We ran HSE06 on nitrogen substituting for oxygen near the interface of amorphous HfO2 on amorphous InGaZn4O7 (a-InGaZn4O7 side, 0.2 Å from interface 2, local coordination 2 Hf + 1 Zn) (remark: one site in one model; one charge is only metastable; the glass itself may hold the carrier; this method missed its lab check; includes rebonding) and found that its vertical level above valence band of amorphous InGaZn4O7 (charge 0 to +1) is 0.33 eV, its relaxation energy after the vertical transition (charge 0 to +1) is 2.18 eV and its mass-weighted displacement ΔQ between the charge states (+1/0) is 8.1 amu^½ Å.